Computed values

[In(HPO4)(H2O)5]⁺(aq), octahedral, singlet, ligand bound by 1 phosphoryl O, protonated at phosphoryl O; ligand, in any protonation state: phosphate / B3LYP-D4/C-PCM with 12 explicit outer waters / mean bond length from In to the ligand's phosphoryl O 2.144 Å / mean bond length from In to water 2.209 Å / number of hydrogen bonds donated to the outer waters 9 / number of hydrogen bonds accepted from the outer waters 5
Ir(CH3C(O)CHC(CH2)O) adsorbed on Si-terminated IrSi(011) (axes b < a < c) / RPBE//rev-vdW-DF2 (remark: the same calculation in rev-vdW-DF2 missed its lab check) / formation energy (against Ir(s), CH4(g), H2O(g) and H2(g)) 6.84 eV
aqueous half-reaction [Cu(C2H7NO)(H2O)4]²⁺ + e⁻ ⇌ [Cu(C2H7NO)(H2O)2]⁺ + 2 H2O, ligand, in any protonation state: ethanolamine / PBE0-D3(BJ)/SMD//B3LYP-D4 with no outer waters and a literature proton hydration energy (remark: the same calculation in ωB97M-V/SMD missed its lab check; the method's mean absolute error on like measurements is 0.38 V) / standard reduction potential vs SHE 0.36 V
pseudomorphic Ag on Rh(111), 2 monolayers / r2SCAN+rVV10 (remark: the slab's magnetism may be an artefact) / work function 4.78 eV / shortest distance from the first layer to substrate Rh 2.84 Å / Bader charge per atom of the first layer 0.04 e / magnitude of the top layer's Hirshfeld spin moment per atom 0.00 μB / top layer's d-band centre relative to the Fermi level -4.66 eV
gaseous MoCp(NH2)2, name: diamido(cyclopentadienyl)molybdenum / ωB97M-V without VV10//ωB97X-D3(BJ) (remark: not checked against measurements; a ground state's spin is unsure) / mean static electronic polarizability 17.1 Å³
gas-phase reaction ZnCl(StBu) → ZnCl + StBu / a collision-limit estimate on r2SCAN-D4//PBE0-D3(BJ) (remark: not checked against measurements) / log10 of an upper bound on the high-pressure rate constant in s⁻¹ (200 °C) -17.3 / log10 of an upper bound on the high-pressure rate constant in s⁻¹ (300 °C) -11.1 / log10 of an upper bound on the high-pressure rate constant in s⁻¹ (400 °C) -6.7
amorphous indium-gallium oxide (3:1 In:Ga), In atom (neighbours O at 2.07, 2.14, 2.23, 2.25 and 2.30 Å; H at 1.77 Å; nearest metal In at 3.00 Å; 1.77 Å from the defect) at interstitial H (charge -1; as H on metal; nearest metals In at 1.8 Å, In at 2.2 Å, In at 2.5 Å, In at 3.0 Å and In at 3.1 Å) / HSE06 on r2SCAN geometries (remark: such values missed their lab check, which had only other elements; a learned potential made the glass; usually not the lowest form at this charge) / quadrupole coupling C_Q of ¹¹⁵In -345 MHz / field-gradient asymmetry η 0.49
α-cristobalite SiO2 (101) with silanol number αOH = 4.9 nm⁻² (single silanols), Si atom (in a molecule with no bond to the surface; bonded to 2 H and 2 N) of intact adsorbed SiH2(NHtBu)2, adsorbate coverage of 0.61 per nm² / r2SCAN ΔSCF on r2SCAN+rVV10 geometries (remark: its lab check passed, but had no case like this) / core-level Si 2p3/2 binding energy (from the vacuum level of the adsorbate-free surface, calibrated to one measured line) 106.86 eV / core-level Si 2p3/2 binding-energy shift (relative to the substrate's own line) -1.78 eV / initial-state part of the Si 2p3/2 shift (relative to the substrate's own line) -1.38 eV / final-state (screening) part of the Si 2p3/2 shift (relative to the substrate's own line) -0.40 eV
δ-Ni2Si(100) slab in which one Ni atom 0.7 Å below the Ni-terminated surface is replaced by Pt, b < a < c setting / BEEF-vdW on rescaled rev-vdW-DF2 geometries (remark: the same calculation in rev-vdW-DF2 missed its lab check on pure metals) / segregation energy (from the like site 3.8 Å deep, negative if this site is favored) -0.46 eV
cubic gallium arsenide [F-43m], coherent twin boundary on (111), rotation twin, electron density of 10×10²⁰ /cm³ in the conduction band / LDA on r2SCAN geometries (remark: not checked against measurements) / fault energy 14.6 mJ/m²
cubic vanadium carbide [Fm-3m], migration of the hydrogen interstitial, highest-energy TS for 3D migration, H coordination: 2 C + 2 V / r2SCAN meta-GGA (remark: run without spin, though r2SCAN would give the crystal moments) / shortest H-C distance 1.41 Å / shortest H-V distance 1.69 Å / distance of H from the nearest ideal C site 1.47 Å / length of H's hop 1.19 Å
ZrO2:Mg (Pca2₁, 3.12% cation-site substitution, 1.56% of O sites vacant for charge balance), (111) film, +3% epitaxial strain, one Zr31MgO63 SQS supercell / r2SCAN meta-GGA (remark: not checked against measurements; the polar phase is strongly distorted) / lattice constant a 5.354 Å / lattice constant b 5.135 Å / lattice constant c 5.145 Å